ωB97X-D3(BJ) predicts that gaseous S2Cl2⁻ (doublet, anion of: disulfur dichloride) has a smallest sulfur-chlorine bond distance of 2.126 Å, a maximum S–Cl bond length of 2.699 Å and a R_S–S of 1.927 Å.